Relaxed structures from a DFT study of the reaction H2O(g) → OH* + H* (dissociative adsorption; OH goes to the In atom and H to the Sb atom) at two bonded surface atoms (bare In and bare Sb) on clean InSb(110)

They can include metastable forms and reference structures, such as a clean host or a free molecule. Learned potentials proposed many of the starting structures, and made any amorphous part.

A slab (H14In30OSb30), relaxed in r2SCAN+rVV10 with the first 24 atoms held:
75
Lattice="13.8336 0 0 0 13.0424 0 0 0 25" pbc="T T F"
H 0 1.01 6
H 4.611 1.01 6
H 9.222 1.01 6
H 2.306 3.898 6.024
H 6.917 3.898 6.024
H 11.528 3.898 6.024
H 0 7.532 6
H 4.611 7.532 6
H 9.222 7.532 6
H 2.306 10.419 6.024
H 6.917 10.419 6.024
H 11.528 10.419 6.024
In 0 0 7.429
In 4.611 0 7.429
In 9.222 0 7.429
Sb 2.306 4.891 7.429
Sb 6.917 4.891 7.429
Sb 11.528 4.891 7.429
In 0 6.521 7.429
In 4.611 6.521 7.429
In 9.222 6.521 7.429
Sb 2.306 11.412 7.429
Sb 6.917 11.412 7.429
Sb 11.528 11.412 7.429
In 2.3 3.163 9.686
In 6.923 3.163 9.686
In 11.528 3.17 9.688
Sb 4.611 8.053 9.749
In 2.304 9.682 9.681
In 6.918 9.682 9.681
In 11.528 9.689 9.689
Sb 4.611 1.54 9.754
Sb 9.228 1.534 9.758
Sb 13.829 1.534 9.758
Sb 9.225 8.05 9.764
Sb 13.83 8.049 9.764
Sb 2.298 4.74 12.044
Sb 6.924 4.74 12.043
In 4.611 6.363 11.984
In 9.225 6.388 12.03
In 13.83 6.388 12.03
Sb 2.305 11.301 12.013
Sb 6.917 11.301 12.014
Sb 11.528 11.294 12.035
In 0 12.939 12.037
In 4.611 12.944 12.031
In 9.222 12.939 12.037
Sb 11.528 4.738 12.052
Sb 4.61 8.05 14.222
Sb 0.025 1.544 14.342
Sb 9.195 1.543 14.342
Sb 4.611 1.569 14.327
Sb 0.003 8.068 14.306
Sb 9.217 8.068 14.307
In 11.527 3.165 14.446
In 2.323 9.7 14.363
In 6.898 9.7 14.364
In 11.527 9.704 14.402
In 2.314 3.237 14.48
In 6.907 3.237 14.48
In 0.003 5.932 16.115
In 9.218 5.932 16.115
In 4.611 12.441 16.082
In 9.232 12.413 16.107
In 13.823 12.413 16.107
In 4.61 6.141 16.274
Sb 11.527 4.555 16.926
Sb 2.322 11.029 16.886
Sb 6.899 11.03 16.887
Sb 11.528 11.023 16.931
Sb 2.328 4.614 16.96
Sb 6.893 4.615 16.96
H 3.844 8.492 17.824
H 5.376 8.487 17.835
O 4.607 7.9 17.926

A slab (H14In30OSb30), relaxed in r2SCAN+rVV10 with the first 24 atoms held:
75
Lattice="13.8336 0 0 0 13.0424 0 0 0 25" pbc="T T F"
H 0 1.01 6
H 4.611 1.01 6
H 9.222 1.01 6
H 2.306 3.898 6.024
H 6.917 3.898 6.024
H 11.528 3.898 6.024
H 0 7.532 6
H 4.611 7.532 6
H 9.222 7.532 6
H 2.306 10.419 6.024
H 6.917 10.419 6.024
H 11.528 10.419 6.024
In 0 0 7.429
In 4.611 0 7.429
In 9.222 0 7.429
Sb 2.306 4.891 7.429
Sb 6.917 4.891 7.429
Sb 11.528 4.891 7.429
In 0 6.521 7.429
In 4.611 6.521 7.429
In 9.222 6.521 7.429
Sb 2.306 11.412 7.429
Sb 6.917 11.412 7.429
Sb 11.528 11.412 7.429
In 2.303 3.167 9.688
In 6.921 3.165 9.686
In 11.533 3.165 9.683
In 2.307 9.682 9.682
In 6.915 9.68 9.678
In 11.532 9.685 9.684
Sb 0.002 1.531 9.759
Sb 4.612 1.54 9.754
Sb 9.228 1.537 9.754
Sb 0.001 8.048 9.764
Sb 4.611 8.051 9.753
Sb 9.224 8.053 9.761
Sb 2.299 4.747 12.046
Sb 11.524 4.746 12.039
Sb 6.921 4.751 12.037
In 4.606 6.38 12.005
In 9.225 6.395 12.027
In 13.829 6.392 12.033
Sb 2.307 11.286 12.025
Sb 6.919 11.302 12.007
Sb 11.537 11.288 12.03
In 0.008 12.934 12.036
In 4.607 12.936 12.026
In 9.233 12.928 12.023
Sb 9.214 1.528 14.325
Sb 0.019 1.558 14.325
Sb 4.606 1.567 14.312
Sb 0.005 8.066 14.312
Sb 4.607 8.066 14.253
Sb 9.221 8.07 14.308
In 6.921 3.201 14.437
In 11.526 3.174 14.428
In 2.311 9.713 14.402
In 6.903 9.708 14.36
In 11.53 9.707 14.404
In 2.315 3.236 14.474
In 0.033 5.933 16.121
In 9.242 5.922 16.1
In 9.229 12.414 16.111
In 13.826 12.444 16.098
In 4.578 12.454 16.084
In 4.657 6.096 16.239
Sb 6.932 4.556 16.92
Sb 11.55 4.553 16.915
Sb 2.296 11.05 16.915
Sb 6.88 11.047 16.876
Sb 11.533 11.04 16.922
Sb 2.358 4.604 16.957
H 5.394 8.555 17.682
O 4.961 7.738 17.985
H 5.507 7.418 18.712
